Computed values

With MACE-MPA-0 (machine-learned potential), we obtain for orthorhombic WMo₁₁ in Immm a mean atomic volume of 16 Å3/atom.